Simulation summary

- amorphous Si3N4 with surface densities of 4.3 NH2 and 4.3 NH per nm², reaction [C5H7O2]* + Ru(dmbd)(CO)3 → [C5H7O2]Ru(dmbd)(CO)2* + CO (Ru(dmbd)(CO)3 = tricarbonyl(2,3-dimethylbutadiene)ruthenium) at a full inhibitor layer of acetylacetone (enol) (bound by Hacac + NH2* → C5H7O2* + NH3; 3.4 per nm²), 1.16 nm² cell, gas at 10 Pa: transition-state theory on rev-vdW-DF2//r2SCAN+rVV10 (remark: not checked against measurements; an unconfirmed saddle; its edge-sharing tetrahedra may be unusually reactive; one patch of a glass that a learned potential made; the slab has a lower form; with estimated vibrations) log₁₀ of the net reaction rate per surface site (s⁻¹) at 150 °C, side reactions ignored -13.6, log₁₀ of the net reaction rate per surface site (s⁻¹) at 250 °C, side reactions ignored -11.1, log₁₀ of the net reaction rate per surface site (s⁻¹) at 350 °C, side reactions ignored -9.3
- methylated a-SiO2 slab modeling SiOCH, bearing 2.8 Si-CH3 groups and 1.4 OH groups per nm², reaction [C2H3O2]* + MoCl5 → Cl* + [C2H3O2]MoCl4 at a full inhibitor layer of acetic acid (bound by AcOH + OH* → C2H3O2* + H2O; 0.7 per nm²), 1.45 nm² cell, gas at 10 Pa: transition-state theory on rev-vdW-DF2//r2SCAN+rVV10 (remark: not checked against measurements; from a constrained structure, not a true saddle; one patch of a glass that a learned potential made; the slab may have a lower form; with estimated vibrations) log₁₀ of the net reaction rate per surface site (s⁻¹) at 250 °C, side reactions ignored -8.0, log₁₀ of the net reaction rate per surface site (s⁻¹) at 400 °C, side reactions ignored -6.5, log₁₀ of the net reaction rate per surface site (s⁻¹) at 550 °C, side reactions ignored -5.4